Computed values

## hexagonal IrSi2 in P-62m
HSE06 results
energy of formation: -0.29 eV/atom

## tetragonal MgIn2GeN4 in I-42m, under biaxial strain of -1.5% in the (100) plane, other dimensions fixed
HSE06 results
theoretical smallest direct gap: 2.114 eV
energy relative to the unstrained cell: 6.550 meV/atom
mean in-plane stress, positive in tension: -5.341 GPa

## cubic MgNbOsGa in F-43m
PBEsol results
remark: doubtful
static permittivity: 50.9

## trigonal BiTeF in P3m1, -0.8% axial strain in the [11-20] direction
r2SCAN+D3(BJ) results
volume: 24.8 Å³/atom

## rhombohedral In2Al3As3Sb2 in R3m
HSE06 results
remark: doubtful: the gap is so narrow that the bands may be inverted
mean electron mass: 0.07 m_e

## tetragonal Zr2Ti2PbP in I4mm
PBEsol results
density of states within about 0.2 eV of the Fermi level: 0.857 states/eV per atom
shear modulus (Hill average): 59.36 GPa
Young's modulus (Hill average): 154.9 GPa
elastic constant C11: 169.3 GPa
elastic constant C12: 117.9 GPa
elastic constant C13: 99.55 GPa

## monoclinic Mg2TiO4 in C2/m
r²SCAN results
density: 3.287 g/cm³
mean distance to the nearest neighbour: 1.941 Å
lattice constant a: 10.91 Å
lattice constant b: 3.148 Å
lattice constant c: 4.981 Å
β of the conventional cell: 108.5 °
expt.: Mg2TiO4 (Fd-3m): density 3.52 g/cm³ (single crystal, synthetic octahedral crystals, specific gravity)

## Ca2Pt3Cu in R-3m
r2SCAN+SOC results
density of states within about 0.2 eV of the Fermi level: 0.544 states/eV per atom

## tetragonal MgTiTa in P4/nmm
MACE-MPA-0 (machine-learned potential) results
elastic constant C44: 55.76 GPa
Poisson's ratio (Hill average): 0.330
longitudinal speed of sound in a polycrystal: 3.915 km/s
transverse speed of sound in a polycrystal: 1.974 km/s
elastic Debye temperature: 244.5 K

## Ga2AlInAs3Sb in Cm, -1% biaxial strain in the (100) plane
r²SCAN results
energy relative to the unstrained cell: 2.370 meV/atom
mean in-plane stress, positive in tension: -1.506 GPa

## tetragonal Ca3BeN2O in P4/mmm
r²SCAN results
hole mass (harmonic mean over directions): 0.754 m_e

## monoclinic Ge4S2SeTe in Cm, external pressure of 1 GPa
HLE16 results
theoretical band gap: 0.63 eV

## MgZr2Au3 in P4/mmm
r²SCAN results
energy of formation: -0.57 eV/atom

## trigonal ZrSnSe2Te2 in P3m1
rVV10 results
density of states within about 0.2 eV of the Fermi level: 0.300 states/eV per atom
shear modulus (Hill average): 11.89 GPa
Young's modulus (Hill average): 31.59 GPa
elastic constant C11: 70.70 GPa
elastic constant C12: 27.26 GPa
elastic constant C13: 16.37 GPa

## tetragonal CaZnGe in P4/nmm
r²SCAN results
resistivity from phonons at 300 K (in the basal plane): 36.67 μΩ cm
resistivity from phonons at 300 K (along c): 513.4 μΩ cm
electron-phonon coupling constant λ: 0.235
electrons' mean free path at 300 K: 11.78 nm

## AgSeO3 in P21/m
HSE06 results
theoretical band gap: 1.99 eV